Simulation summary

Q: What does r2SCAN give for monoclinic LiGaAs2O7(001) surface [C2] (a half layer of LiGa termination above O, from the bulk band edges)?
A: The IP is 8.82 eV.

Task: estimate the r2SCAN+rVV10 result for monoclinic AgCd2InS4(010) surface [Cm] (AgCd2InS4 termination above AgCd2InS4, from the bulk band edges).
Answer: IP 5.55 eV

Task: estimate the r2SCAN+rVV10 result for orthorhombic CsTmZnTe3(011) surface [Cmcm] (Zn termination above Te, from the bulk band edges) (remark: 4f levels left out).
Answer: IP 4.90 eV

Task: estimate the HSE06 result for the (20-1) surface of La2SiO5 [C2/c] (ending in half a plane of O over O, from the bulk band edges).
Answer: IP 6.95 eV